compound	space group	case	functional	remark	result
Mn2PbPd5	C2/m, monoclinic	-	DFT (r2SCAN)	-	V/N 15.9 Å³/atom
AlAsS3	Cmc21	-	rev-vdW-DF2	-	crystal density 3.04 g/cm3; formation energy with respect to competing phases 56 meV atom⁻¹
InIrTi2	P4/nmm, tetragonal	-	DFT (PBEsol)	-	net magnetic moment μ 0.00 μ_B/atom
TiV5W3Ag	Pmma	(001) surface	DFT (r2SCAN)	-	surface formation energy 1.12 J/m²
AlOF	Pmn21	-	DFT (r2SCAN)	-	theoretical band gap 5.40 eV
(101) GePt2Si surface	Pmn21, orthorhombic	-	RPBE	on the Si side of (101), nearest to Si	DFT-RPBE H2 dissociation barrier starting from the gas-phase molecule 0.59 eV; RPBE energy of the H2 dissociation transition state relative to the gas-phase molecule and clean surface 0.59 eV
IMo2TaTe5	Pmmn, orthorhombic	-	DFT (r2SCAN)	-	enthalpy of formation -0.33 eV atom⁻¹
Hg3N4Ti6	P63/mmc, hexagonal	-	DFT (r2SCAN)	-	V/N 13.3 Å³/atom